{"formula": "pyridine adsorbed on Si(100)-(2×1), with one OH and one H on each dimer, and every OH on the same side of the row", "case": "molecular adsorption, coverage 0.85 nm⁻²", "xc": "r2SCAN+rVV10", "shortest O-H···N hydrogen bond length, from surface H to acceptor N [Å]": 1.62}
{"formula": "Me2S adsorbed on α-cristobalite SiO2(101) with 4.9 single silanols per nm²", "case": "molecular adsorption, coverage 0.61 nm⁻²", "xc": "r2SCAN+rVV10", "shortest O-H···S hydrogen bond length, from surface H to acceptor S [Å]": 2.14}
{"formula": "TiCp(NMe2)3 adsorbed on hydroxylated α-Al2O3(0001), with 15.3 bridging OH per nm²", "case": "molecular adsorption, coverage 0.73 nm⁻²", "xc": "r2SCAN+rVV10", "shortest O-H···N hydrogen bond length, from surface H to acceptor N [Å]": 2.36, "largest change in d(Ti–C) from the free to the adsorbed molecule [Å]": -0.052, "largest change in d(Ti–N) from the free to the adsorbed molecule [Å]": 0.021, "largest change in d(C–N) from the free to the adsorbed molecule [Å]": 0.010}